DFT (PBEsol) predicts that As substituting for Ge (next to 3 Hf and 1 Sn) in SnHfGe2 (space group R3m) (12.5% As) has an electronic DOS in a window of about ±0.4 eV centered on the Fermi energy of 0.306 states/eV per atom.
DFT (PBEsol) predicts that AgLiCs2Cl4 (space group P4mm) has a volume per atom of 28.9 A^3/atom.
DFT (PBEsol) gives the (100) surface of RuRh5 (space group C2/m) (5.7 Å film) a WF of 4.95 eV.
MACE-MPA-0 (machine-learned potential) gives In4CuLi (space group I422) a volume per atom of 21.1 A^3/atom.
DFT (PBEsol) predicts that the (11-20) surface of ZnCdO2 (space group P3m1) (5.1 Å slab) has a mean NN distance of 1.950 Å, a vertical distance between the film's topmost and bottommost nuclei of 3.604 Å and a min. internuclear distance of 1.853 Å.
DFT (PBEsol) predicts that the (11-20) surface of Zn2SSe (space group P3m1) (7.8 Å slab) has an ionization energy of 6.01 eV.
DFT (PBE) predicts that Ta substituting for Nb (site 2 of 2) in NbMoN2 (space group P3m1) (1 in 8) has an electronic DOS in a window of about ±0.4 eV centered on the Fermi energy of 0.330 states/eV per atom.
rVV10 predicts that an As_{S} center (site 4 of 4) in MoWS2Te2 (space group Pm) (25% As-doped) (remark: doubtful: the average over energy may be far from the value at the Fermi level itself, and can even change the other way) has an electronic DOS in a window of about ±0.4 eV centered on the Fermi energy of 0.353 states/eV per atom.
Measurements on TiB2 (P6/mmm) find a work function of 4.1 eV (298 K). r2SCAN meta-GGA gives the (11-20) surface of AlB2-type titanium diboride (6.0 Å slab) a WF of 4.67 eV.
Measurements on Cu2O (Pn-3m) find a formation enthalpy of -169 kJ/mol, or -0.584 eV/atom (298 K). DFT (PBE) predicts that red copper oxide (space group Pn-3m) has an E_f of -0.39 eV/atom.
HSEsol predicts that SnGe2SeTe2 (space group P3m1) has a computed largest spacing between adjacent energy levels near the Fermi level of 0.491 eV and a computed HOMO-LUMO energy gap ΔEHL of 0.491 eV.
DFT (PBEsol) gives a film, in (110) orientation, of AlIr (roughly 11 Å in thickness, outermost Al sites occupied by Pt) (remark: doubtful) an electronic DOS in a window of about ±0.2 eV centered on the Fermi energy of 0.547 states/eV per atom.